## Al2CoMn (102) surface (P4/mmm)
the study of adsorption in BEEF-vdW (on RPBE's structures) results
standard deviation of the hydrogen adsorption energy over the BEEF-vdW ensemble: 0.06 eV
standard deviation of the sulfur adsorption energy over the BEEF-vdW ensemble: 0.12 eV
BEEF-vdW ensemble uncertainty in the adsorption energy difference between H and S: 0.12 eV

## Ga2Ta3N (110) surface (P4_132)
the study of adsorption in BEEF-vdW (on RPBE's structures) results
standard deviation of the hydrogen adsorption energy over the BEEF-vdW ensemble: 0.09 eV

## Cu2SnTe3 (Imm2), (101) surface
the study of adsorption in BEEF-vdW (on RPBE's structures) results
standard deviation of the hydrogen adsorption energy over the BEEF-vdW ensemble: 0.07 eV

## triclinic cupric tungstate (001) surface
the study of adsorption in BEEF-vdW (on RPBE's structures) results
standard deviation of the hydrogen adsorption energy over the BEEF-vdW ensemble: 0.21 eV
standard deviation of the chlorine adsorption energy over the BEEF-vdW ensemble: 0.21 eV
BEEF-vdW ensemble uncertainty in the adsorption energy difference between H and Cl: 0.38 eV

## Ga2Pd5Si (201) surface (Pbam), slab: large
the study of adsorption in BEEF-vdW (on RPBE's structures) results
standard deviation of the hydrogen adsorption energy over the BEEF-vdW ensemble: 0.12 eV
standard deviation of the sulfur adsorption energy over the BEEF-vdW ensemble: 0.14 eV
BEEF-vdW ensemble uncertainty in the adsorption energy difference between H and S: 0.14 eV

## fluorite-type nickel disilicide (111) surface
the study of adsorption in BEEF-vdW (on RPBE's structures) results
standard deviation of the hydrogen adsorption energy over the BEEF-vdW ensemble: 0.11 eV
Bayesian error estimate for the CO adsorption energy (BEEF-vdW): 0.12 eV
standard deviation of E_ads(H) − E_ads(CO) over the BEEF-vdW ensemble: 0.10 eV

## ZrCu2Te3 (20-1) surface (C2/m)
the study of adsorption in BEEF-vdW (on RPBE's structures) results
standard deviation of the hydrogen adsorption energy over the BEEF-vdW ensemble: 0.13 eV

## Sc4NiIr2 (R-3m), (0001) surface
the study of adsorption in BEEF-vdW (on RPBE's structures) results
standard deviation of the hydrogen adsorption energy over the BEEF-vdW ensemble: 0.10 eV
Bayesian error estimate for the CH3 adsorption energy (BEEF-vdW): 0.17 eV
standard deviation of E_ads(H) − E_ads(CH3) over the BEEF-vdW ensemble: 0.19 eV

## Sn4Zr3Sb2 (201) surface (C2)
the study of adsorption in BEEF-vdW (on RPBE's structures) results
standard deviation of the hydrogen adsorption energy over the BEEF-vdW ensemble: 0.10 eV

## Pd3Sr4Ge (001) surface (Amm2), slab: large
the study of adsorption in BEEF-vdW (on RPBE's structures) results
standard deviation of the hydrogen adsorption energy over the BEEF-vdW ensemble: 0.11 eV
Bayesian error estimate for the CO adsorption energy (BEEF-vdW): 0.10 eV
standard deviation of E_ads(H) − E_ads(CO) over the BEEF-vdW ensemble: 0.14 eV

## Al2Fe3Si (10-12) surface (P-3m1)
the study of adsorption in BEEF-vdW (on RPBE's structures) results
standard deviation of the hydrogen adsorption energy over the BEEF-vdW ensemble: 0.08 eV
standard deviation of the sulfur adsorption energy over the BEEF-vdW ensemble: 0.17 eV
BEEF-vdW ensemble uncertainty in the adsorption energy difference between H and S: 0.14 eV

## Al7Fe5Er (001) surface (Imm2)
the study of adsorption in BEEF-vdW (on RPBE's structures) results
standard deviation of the hydrogen adsorption energy over the BEEF-vdW ensemble: 0.08 eV
standard deviation of the sulfur adsorption energy over the BEEF-vdW ensemble: 0.21 eV
BEEF-vdW ensemble uncertainty in the adsorption energy difference between H and S: 0.23 eV

## MoTiZr (011) surface (Imma)
the study of adsorption in BEEF-vdW (on RPBE's structures) results
standard deviation of the hydrogen adsorption energy over the BEEF-vdW ensemble: 0.08 eV

## GaBe2Ti2 (001) surface (Cmmm), slab: large
the study of adsorption in BEEF-vdW (on RPBE's structures) results
standard deviation of the hydrogen adsorption energy over the BEEF-vdW ensemble: 0.10 eV

## AlW2 (110) surface (I4/mmm), slab: large
the study of adsorption in BEEF-vdW (on RPBE's structures) results
standard deviation of the hydrogen adsorption energy over the BEEF-vdW ensemble: 0.06 eV

## Pt8Ge (301) surface (I4/mmm)
the study of adsorption in BEEF-vdW (on RPBE's structures) results
standard deviation of the hydrogen adsorption energy over the BEEF-vdW ensemble: 0.07 eV
Bayesian error estimate for the OOH adsorption energy (BEEF-vdW): 0.35 eV
standard deviation of E_ads(H) − E_ads(OOH) over the BEEF-vdW ensemble: 0.33 eV

## V4C (101) surface (I4_1/amd)
the study of adsorption in BEEF-vdW (on RPBE's structures) results
standard deviation of the hydrogen adsorption energy over the BEEF-vdW ensemble: 0.08 eV

## Hf5Si3 (P63/mcm), (0001) surface
the study of adsorption in BEEF-vdW (on RPBE's structures) results
standard deviation of the hydrogen adsorption energy over the BEEF-vdW ensemble: 0.09 eV

## Pt3In7 (Im-3m), (111) surface, slab: large
the study of adsorption in BEEF-vdW (on RPBE's structures) results
standard deviation of the hydrogen adsorption energy over the BEEF-vdW ensemble: 0.10 eV
Bayesian error estimate for the CH3 adsorption energy (BEEF-vdW): 0.19 eV
standard deviation of E_ads(H) − E_ads(CH3) over the BEEF-vdW ensemble: 0.15 eV

## Mo2NbTi2 (11-20) surface (R-3m)
the study of adsorption in BEEF-vdW (on RPBE's structures) results
standard deviation of the hydrogen adsorption energy over the BEEF-vdW ensemble: 0.05 eV

## α-Ti2Se (100) surface
the study of adsorption in BEEF-vdW (on RPBE's structures) results
standard deviation of the hydrogen adsorption energy over the BEEF-vdW ensemble: 0.08 eV

## maslovite (PtBiTe), (100) slab
the study of adsorption in BEEF-vdW (on RPBE's structures) results
standard deviation of the hydrogen adsorption energy over the BEEF-vdW ensemble: 0.08 eV
standard deviation of the sulfur adsorption energy over the BEEF-vdW ensemble: 0.11 eV
BEEF-vdW ensemble uncertainty in the adsorption energy difference between H and S: 0.12 eV

## CuTi2Sb3 (110) surface (P-4m2)
the study of adsorption in BEEF-vdW (on RPBE's structures) results
standard deviation of the hydrogen adsorption energy over the BEEF-vdW ensemble: 0.09 eV

## V3S4 (trivanadium tetrasulfide) (C2/m), (20-1) slab
the study of adsorption in BEEF-vdW (on RPBE's structures) results
standard deviation of the hydrogen adsorption energy over the BEEF-vdW ensemble: 0.13 eV

## Al4Au3La (102) surface (P4/mmm)
the study of adsorption in BEEF-vdW (on RPBE's structures) results
standard deviation of the hydrogen adsorption energy over the BEEF-vdW ensemble: 0.09 eV
Bayesian error estimate for the CO adsorption energy (BEEF-vdW): 0.10 eV
standard deviation of E_ads(H) − E_ads(CO) over the BEEF-vdW ensemble: 0.11 eV

## B20 NiSi (P213), (201) surface
the study of adsorption in BEEF-vdW (on RPBE's structures) results
standard deviation of the hydrogen adsorption energy over the BEEF-vdW ensemble: 0.06 eV
Bayesian error estimate for the CO adsorption energy (BEEF-vdW): 0.10 eV
standard deviation of E_ads(H) − E_ads(CO) over the BEEF-vdW ensemble: 0.09 eV